Simulation summary

compound; theory; remark; added surface stress [N/m]
(2/3 ML I + 1/3 ML H)/Si(111) under an applied strain of +0.5%; PBEsol; counted from the hydrogen-terminated face; -0.456